Computed values

When tetragonal AlAsS4 (space group I-4) is calculated with WC, the me* is 0.82 m₀.
We ran r2SCAN+rVV10 on MgZnSi2O6 (space group C2/c) and found that its me* is 0.47 m₀.
We ran DFT (r2SCAN) on triclinic SnGe3RuP4 (space group P1) and found that its me* is 0.23 m₀.
When tetragonal CaSiN2 (space group I-42d) is calculated with DFT (LDA), the me* is 1.28 m₀.
We ran WC on monoclinic NbZrNO3 (space group P2_1) (remark: doubtful) and found that its me* is 2.10 m₀.
We ran DFT (PBEsol) on Na2LiCoH6 (space group P-3m1) and found that its me* is 0.70 m₀.
When tetragonal Sr2SbBr (space group I4_1/amd) is calculated with hybrid DFT (HSE06) (remark: doubtful), the me* is 0.39 m₀.
When KVCl6 (space group Imm2) is calculated with DFT (r2SCAN) (remark: doubtful), the me* is 1.76 m₀.
We ran r2SCAN+rVV10 on monoclinic BiScSb2Se6 (space group Cm) and found that its me* is 0.34 m₀.
When orthorhombic SnTiZr2O8 (space group C222) is calculated with DFT (r2SCAN), the me* is 3.24 m₀.
We ran r2SCAN+SOC on monoclinic ordered WSe0.5Te1.5 (space group Cm) and found that its me* is 0.53 m₀.
We ran DFT (LDA) on trigonal CrLiRb2I6 (space group P-3m1) (remark: doubtful) and found that its me* is 0.78 m₀.
We ran DFT (LDA) on monoclinic NbScO4 (space group C2/m) and found that its me* is 0.98 m₀.
When WMoSSe3 (space group Pm) is calculated with rev-vdW-DF2 (remark: doubtful), the me* is 0.66 m₀.
We ran DFT (r2SCAN) on orthorhombic ordered Cd0.6Hg0.4S (space group Imm2) and found that its me* is 0.09 m₀.
We ran DFT (PBEsol) on CsInBr3 (space group P-1) and found that its me* is 1.03 m₀.